Computed values

trigonal ordered Sn0.5Ge0.5 [P-3m1] was studied in optB88-vdW, where its cell volume per atom equals 30.9 A^3/atom.
tetragonal SrMg2In2 [I4/mmm] was studied in HSE06, where its DOS near E_F (about ±0.2 eV) equals 0.394 states/eV per atom.
Within HSE06, trigonal In3AlP2As2 [P3m1] (-3% uniaxial strain parallel to [1-100]) is found to have a calculated E_g (direct) of 0.995 eV, an E_strain of 6.770 meV/atom and a σ_uniaxial (tensile > 0) of -2.782 GPa.
Be2Zn3S5 [R3m] was studied in PBEsol, where its cell volume per atom equals 17.2 A^3/atom.
Within PBEsol, monoclinic Si2S3O [C2] ((010) in-plane biaxial strain of +1%) (remark: without LO-TO splitting) is found to have a highest phonon wavenumber at q = 0 (without LO–TO splitting) of 924 cm^-1.
Within PBEsol+DMFT, rock salt VC [Fm-3m] (under +3.38% shear between [110] and [001]) is found to have a maximum PM-phase persistent d-shell moment of 0.130 Bohr magnetons, a largest equal-time local magnetic moment of any d shell of 1.720 Bohr magnetons and a quasiparticle mass renormalization of 1.175.
Within r2SCAN, tetragonal NbGa3 [I4/mmm] (+1.6% uniaxial strain parallel to [001]) is found to have a lowest zone-center optical phonon frequency (negative if imaginary) of 77.91 cm^-1.
tetragonal Na3Cd2Cl7 [I4/mmm] was studied in LC-ωPBE, where its calculated band gap equals 9.17 eV.
orthorhombic BaCaCu4Si4 [Cmmm] was studied in r2SCAN (remark: without LO-TO splitting), where its highest phonon wavenumber at q = 0 (without LO–TO splitting) equals 354 cm^-1.
rhombohedral ordered ZnS0.8Te0.2 [R3m] (under an applied pressure of 4.5 GPa) was studied in HSE06, where its lowest zone-center optical phonon frequency (negative if imaginary) equals 35.07 cm^-1.
Within LDA, trigonal Sb2Se3 [P-3m1] is found to have a calculated band gap of 0.15 eV. Experiment gives Sb2Se3 (phase not stated) a band gap of 1.2 eV (direct, approximate).
orthorhombic BeHg2S3 [Imm2] was studied in PBEsol, where its calculated E_g (direct) equals 0.532 eV.